DFT results

Q: What does DFT-HSE06 give for Ga2SbAs in Pmn21 (remark: doubtful: it includes the strain energy of another functional's geometry)?
A: The energy relative to the Cmmm ordering is 12.86 meV/atom.

Task: estimate the DFT-HSE06 result for CaBa3Te2Se2 in Ima2, No. 46.
Answer: energy relative to the Cmmm ordering -37.67 meV/atom